First-principles data

| compound | space group | theory | result |
|---|---|---|---|
| CsGeRbSe₃ | C2/m, #12 | r2SCAN+rVV10 | electrons per atom (filled shells, Cs 5p) 6.0; band centre from the valence band top (filled shells, Cs 5p) -7.69 eV; electrons per atom (filled shells, Rb 4p) 6.0; band centre from the valence band top (filled shells, Rb 4p) -10.25 eV; electrons per atom (filled shells, Ge 4s) 1.3; band centre from the valence band top (filled shells, Ge 4s) -9.11 eV |
| LaRhO3 | Cmcm | r2SCAN meta-GGA | electrons per atom (filled shells, La 5d) 1.2; band centre from the valence band top (filled shells, La 5d) -4.56 eV; electrons per atom (filled shells, La 4f) 0.2; band centre from the valence band top (filled shells, La 4f) -3.29 eV; electrons per atom (filled shells, Rh 4d) 7.3; band centre from the valence band top (filled shells, Rh 4d) -2.99 eV |
| SrThS3 | Pnma | r2SCAN+rVV10 | electrons per atom (filled shells, Th 6d) 2.3; electrons per atom (filled shells, Th 5f) 0.6; band centre from the valence band top (filled shells, Th 5f) -1.41 eV; electrons per atom (filled shells, S 3p) 4.8; band centre from the valence band top (filled shells, S 3p) -1.74 eV |
| Y4(Te4O10)(SO4)4 | P-1 | r2SCAN meta-GGA | electrons per atom (filled shells, Y 4d) 1.1; band centre from the valence band top (filled shells, Y 4d) -3.48 eV; electrons per atom (filled shells, Te 5s) 1.3; band centre from the valence band top (filled shells, Te 5s) -7.61 eV; electrons per atom (filled shells, Te 5p) 1.9; band centre from the valence band top (filled shells, Te 5p) -3.63 eV |
| Co₃Ge₄Y₂Zn | P4̄m2, #115 | r2SCAN meta-GGA | electrons per atom (filled shells, Ge 4s) 1.4; band centre from the Fermi level (filled shells, Ge 4s) -9.18 eV; electrons per atom (filled shells, Ge 4p) 3.1; band centre from the Fermi level (filled shells, Ge 4p) -3.46 eV |
| low-temperature NaO₆Si₂Ti pyroxene | - | r2SCAN+U | electrons per atom (filled shells, Ti 3d) 2.1; band centre from the valence band top (filled shells, Ti 3d) -3.29 eV; electrons per atom (filled shells, Si 3p) 0.9; band centre from the valence band top (filled shells, Si 3p) -7.13 eV; electrons per atom (filled shells, O 2p) 5.2; band centre from the valence band top (filled shells, O 2p) -5.32 eV |
| ScRh3Sn2 | P-3m1 | r2SCAN meta-GGA | electrons per atom (filled shells, Sc 3d) 1.8; band centre from the Fermi level (filled shells, Sc 3d) -2.93 eV; electrons per atom (filled shells, Rh 4d) 8.5; band centre from the Fermi level (filled shells, Rh 4d) -2.81 eV; electrons per atom (filled shells, Sn 5s) 1.3; band centre from the Fermi level (filled shells, Sn 5s) -8.75 eV |
| CdH₆N₂S | C2/c, #15 | r2SCAN+rVV10 | electrons per atom (filled shells, Cd 4d) 10; band centre from the valence band top (filled shells, Cd 4d) -7.53 eV; electrons per atom (filled shells, N 2p) 4.4; band centre from the valence band top (filled shells, N 2p) -6.45 eV; electrons per atom (filled shells, H 1s) 0.5; band centre from the valence band top (filled shells, H 1s) -7.90 eV |
| La2Rh3Al9 | Cmcm | r2SCAN meta-GGA | electrons per atom (filled shells, La 5d) 2.6; band centre from the Fermi level (filled shells, La 5d) -2.28 eV; electrons per atom (filled shells, La 4f) 0.2; band centre from the Fermi level (filled shells, La 4f) -1.72 eV; electrons per atom (filled shells, Rh 4d) 8.4; band centre from the Fermi level (filled shells, Rh 4d) -2.75 eV |
| Bi₂Fr₂InNa | Ibam, #72 | r2SCAN+rVV10 | electrons per atom (filled shells, In 5s) 1.2; band centre from the valence band top (filled shells, In 5s) -5.11 eV; electrons per atom (filled shells, In 5p) 1.9; electrons per atom (filled shells, Bi 6s) 1.7; band centre from the valence band top (filled shells, Bi 6s) -10.15 eV; electrons per atom (filled shells, Bi 6p) 4.1 |
| AgBa₅Rh | P2₁/m, #11 | r2SCAN meta-GGA | electrons per atom (filled shells, Ba 5p) 6.0; band centre from the Fermi level (filled shells, Ba 5p) -14.37 eV; electrons per atom (filled shells, Rh 4d) 9.1; band centre from the Fermi level (filled shells, Rh 4d) -1.83 eV; electrons per atom (filled shells, Ag 4d) 9.9; band centre from the Fermi level (filled shells, Ag 4d) -4.82 eV |
| GeRuTe | P2₁/c, #14 | r2SCAN meta-GGA | electrons per atom (filled shells, Ge 4s) 1.5; band centre from the valence band top (filled shells, Ge 4s) -7.92 eV; electrons per atom (filled shells, Ge 4p) 2.6; band centre from the valence band top (filled shells, Ge 4p) -2.86 eV; electrons per atom (filled shells, Ru 4d) 7.5; band centre from the valence band top (filled shells, Ru 4d) -2.12 eV |
| LaCr₂CmO₆ | Pmc2₁, #26 | r2SCAN+U | electrons per atom (filled shells, Cm 6d) 1.2; band centre from the valence band top (filled shells, Cm 6d) -3.73 eV; electrons per atom (filled shells, Cm 5f) 7.1; band centre from the valence band top (filled shells, Cm 5f) -1.36 eV; electrons per atom (filled shells, O 2p) 4.9; band centre from the valence band top (filled shells, O 2p) -3.26 eV |
| BaNiCuSi | P-6m2 | r2SCAN meta-GGA | electrons per atom (filled shells, Ba 5p) 6.0; band centre from the Fermi level (filled shells, Ba 5p) -14.03 eV; electrons per atom (filled shells, Ni 3d) 9.0; band centre from the Fermi level (filled shells, Ni 3d) -1.79 eV; electrons per atom (filled shells, Cu 3d) 9.7; band centre from the Fermi level (filled shells, Cu 3d) -3.52 eV |
| Ga₃Nb₂Zr₃ | P6₃/mcm, #193 | r2SCAN meta-GGA | electrons per atom (filled shells, Ga 4p) 2.4; band centre from the Fermi level (filled shells, Ga 4p) -1.99 eV |
| GaN₃OSr₄ | Pbca, #61 | r2SCAN meta-GGA | electrons per atom (filled shells, N 2p) 4.6; band centre from the valence band top (filled shells, N 2p) -1.55 eV |
| Au₆Ga₂Sn | C2/m, #12 | r2SCAN meta-GGA | electrons per atom (filled shells, Sn 5s) 1.6; band centre from the Fermi level (filled shells, Sn 5s) -7.48 eV; electrons per atom (filled shells, Sn 5p) 2.8; band centre from the Fermi level (filled shells, Sn 5p) -3.97 eV |
| BaGa₉Rh₂ | P6/mmm, #191 | r2SCAN meta-GGA | electrons per atom (filled shells, Ga 4p) 2.1; band centre from the Fermi level (filled shells, Ga 4p) -3.80 eV |
| LiNa₃O₈Pb₃ | R3̄m, #166 | r2SCAN meta-GGA | electrons per atom (filled shells, Pb 6s) 1.0; band centre from the valence band top (filled shells, Pb 6s) -6.73 eV; electrons per atom (filled shells, Pb 6p) 0.9; band centre from the valence band top (filled shells, Pb 6p) -3.08 eV; electrons per atom (filled shells, O 2p) 5.0; band centre from the valence band top (filled shells, O 2p) -1.63 eV |
| LaPaS₆Sr₂ | R3, #146 | r2SCAN+rVV10 | electrons per atom (filled shells, La 5d) 1.8; electrons per atom (filled shells, La 4f) 0.2; band centre from the valence band top (filled shells, La 4f) -0.77 eV; electrons per atom (filled shells, Pa 6d) 2.8; electrons per atom (filled shells, Pa 5f) 1.7; band centre from the valence band top (filled shells, Pa 5f) -0.79 eV |
| C₁₃H₁₅N₃O₅ | P1̄, #2 | r2SCAN+rVV10 | electrons per atom (filled shells, N 2p) 3.8; band centre from the valence band top (filled shells, N 2p) -5.42 eV |
| FePt4CuGa2 | P4/mmm | r2SCAN meta-GGA | electrons per atom (filled shells, Ga 4s) 1.2; band centre from the Fermi level (filled shells, Ga 4s) -7.87 eV; electrons per atom (filled shells, Ga 4p) 2.4; band centre from the Fermi level (filled shells, Ga 4p) -4.71 eV |
| Ba₂Ca₃Sr₇ | P2/m, #10 | r2SCAN meta-GGA | electrons per atom (filled shells, Ba 5p) 6.0; band centre from the Fermi level (filled shells, Ba 5p) -14.77 eV |
| GdNaTe₄ | P4/nbm, #125 | r2SCAN+rVV10 | electrons per atom (filled shells, Gd 5d) 2.0; electrons per atom (filled shells, Gd 4f) 7.1; band centre from the valence band top (filled shells, Gd 4f) -5.89 eV; electrons per atom (filled shells, Te 5s) 1.8; band centre from the valence band top (filled shells, Te 5s) -11.46 eV; electrons per atom (filled shells, Te 5p) 4.4 |
| Al₂LaZn₂ | I4/mmm, #139 | r2SCAN meta-GGA | electrons per atom (filled shells, Al 3p) 2.7; band centre from the Fermi level (filled shells, Al 3p) -2.55 eV |
| Cs₂F₁₂Mo₃Tl | C2/m, #12 | r2SCAN+U | electrons per atom (filled shells, Mo 4d) 3.8; band centre from the valence band top (filled shells, Mo 4d) -2.78 eV; electrons per atom (filled shells, F 2p) 5.6; band centre from the valence band top (filled shells, F 2p) -4.55 eV |
| Au₃Zn₅ | Cmmm, #65 | r2SCAN meta-GGA | electrons per atom (filled shells, Au 5d) 9.8; band centre from the Fermi level (filled shells, Au 5d) -5.33 eV; electrons per atom (filled shells, Zn 3d) 10; band centre from the Fermi level (filled shells, Zn 3d) -7.99 eV |
| C4H10Cl2N2NiO2 | P21/c | r2SCAN+rVV10 | electrons per atom (filled shells, C 2p) 2.7; band centre from the valence band top (filled shells, C 2p) -5.28 eV; electrons per atom (filled shells, O 2p) 5.0; band centre from the valence band top (filled shells, O 2p) -4.71 eV; electrons per atom (filled shells, Cl 3p) 5.6; band centre from the valence band top (filled shells, Cl 3p) -1.47 eV |
| AsHoPt | P6₃/mmc, #194 | r2SCAN meta-GGA | electrons per atom (filled shells, As 4p) 3.8; band centre from the Fermi level (filled shells, As 4p) -4.01 eV |
| Y6In3Al | P21/m | r2SCAN meta-GGA | electrons per atom (filled shells, Al 3p) 2.3; band centre from the Fermi level (filled shells, Al 3p) -1.86 eV |
| Rh₃VZn₂ | Cmmm, #65 | r2SCAN meta-GGA | electrons per atom (filled shells, V 3d) 3.7; band centre from the Fermi level (filled shells, V 3d) -3.11 eV; electrons per atom (filled shells, Rh 4d) 8.5; band centre from the Fermi level (filled shells, Rh 4d) -3.06 eV; electrons per atom (filled shells, Zn 3d) 10; band centre from the Fermi level (filled shells, Zn 3d) -7.36 eV |
| C₃₂H₃₀Cl₄N₄O₄ | P1̄, #2 | r2SCAN+rVV10 | electrons per atom (filled shells, C 2p) 2.7; band centre from the valence band top (filled shells, C 2p) -4.74 eV; electrons per atom (filled shells, H 1s) 0.6; band centre from the valence band top (filled shells, H 1s) -5.33 eV; electrons per atom (filled shells, O 2p) 4.7; band centre from the valence band top (filled shells, O 2p) -3.98 eV |